First-principles data

r2SCAN meta-GGA run on Ni2Si (#62), O bound to the Si vacancy (remark: not checked against measurements) finished: log10 of the vacancies per host atom needed to trap half of the O (100 °C) = -10.4, log10 of the vacancies per host atom needed to trap half of the O (400 °C) = -6.0, log10 of the vacancies per host atom needed to trap half of the O (800 °C) = -3.9
r2SCAN+rVV10 on rescaled r2SCAN geometries run on NTa2 (#162), O bound to the N vacancy, the lowest of the inequivalent N sites (remark: not checked against measurements) finished: log10 of the vacancies per host atom needed to trap half of the O (100 °C) = -25.9, log10 of the vacancies per host atom needed to trap half of the O (400 °C) = -14.6, log10 of the vacancies per host atom needed to trap half of the O (800 °C) = -9.3
r2SCAN+rVV10 on rescaled r2SCAN geometries run on W (#223), O–vacancy complex, the lowest of the inequivalent W sites (remark: not checked against measurements) finished: log10 of the vacancies per host atom needed to trap half of the O (100 °C) = -24.6, log10 of the vacancies per host atom needed to trap half of the O (400 °C) = -13.8, log10 of the vacancies per host atom needed to trap half of the O (800 °C) = -8.9
r2SCAN meta-GGA run on V (#229), O–vacancy complex (remark: not checked against measurements; run without spin, though r2SCAN would give the crystal moments) finished: log10 of the vacancies per host atom needed to trap half of the O (100 °C) = -5.4, log10 of the vacancies per host atom needed to trap half of the O (400 °C) = -3.1, log10 of the vacancies per host atom needed to trap half of the O (800 °C) = -2.1
r2SCAN meta-GGA run on AlNi (#221), O bound to the Ni vacancy (remark: not checked against measurements) finished: log10 of the vacancies per host atom needed to trap half of the O (100 °C) = -20.5, log10 of the vacancies per host atom needed to trap half of the O (400 °C) = -11.2, log10 of the vacancies per host atom needed to trap half of the O (800 °C) = -6.8
RPBE on rescaled r2SCAN geometries run on TiAlN2 (I41/amd), O trapped at a vacancy of N (remark: not checked against measurements) finished: log10 of the vacancies per host atom needed to trap half of the O (100 °C) = -76.8, log10 of the vacancies per host atom needed to trap half of the O (400 °C) = -42.7, log10 of the vacancies per host atom needed to trap half of the O (800 °C) = -26.8
r2SCAN meta-GGA run on Ru (#194), O–vacancy complex (remark: not checked against measurements) finished: log10 of the vacancies per host atom needed to trap half of the O (100 °C) = -35.1, log10 of the vacancies per host atom needed to trap half of the O (400 °C) = -19.6, log10 of the vacancies per host atom needed to trap half of the O (800 °C) = -12.5
r2SCAN meta-GGA run on AlRh (#221), O bound to the Rh vacancy (remark: not checked against measurements) finished: log10 of the vacancies per host atom needed to trap half of the O (100 °C) = -32.9, log10 of the vacancies per host atom needed to trap half of the O (400 °C) = -18.5, log10 of the vacancies per host atom needed to trap half of the O (800 °C) = -11.9
r2SCAN+rVV10 on rescaled r2SCAN geometries run on TiN (Fm-3m), O trapped at a vacancy of N (remark: not checked against measurements) finished: log10 of the vacancies per host atom needed to trap half of the O (100 °C) = -92.3, log10 of the vacancies per host atom needed to trap half of the O (400 °C) = -51.5, log10 of the vacancies per host atom needed to trap half of the O (800 °C) = -32.6
r2SCAN+rVV10 on rescaled r2SCAN geometries run on CoAl (Pm-3m), O trapped at a vacancy of Co (remark: not checked against measurements; run without spin, though r2SCAN would give the crystal moments) finished: log10 of the vacancies per host atom needed to trap half of the O (100 °C) = -29.6, log10 of the vacancies per host atom needed to trap half of the O (400 °C) = -16.5, log10 of the vacancies per host atom needed to trap half of the O (800 °C) = -10.4
r2SCAN+rVV10 on rescaled r2SCAN geometries run on RuAl (Pm-3m), O trapped at a vacancy of Ru (remark: not checked against measurements) finished: log10 of the vacancies per host atom needed to trap half of the O (100 °C) = -14.0, log10 of the vacancies per host atom needed to trap half of the O (400 °C) = -8.2, log10 of the vacancies per host atom needed to trap half of the O (800 °C) = -5.5
RPBE on rescaled r2SCAN geometries run on Al2Pt (#225), O bound to the Pt vacancy (remark: not checked against measurements; a lower, broken-up form of the interstitial isn't counted) finished: log10 of the vacancies per host atom needed to trap half of the O (100 °C) = -29.9, log10 of the vacancies per host atom needed to trap half of the O (400 °C) = -16.8, log10 of the vacancies per host atom needed to trap half of the O (800 °C) = -10.8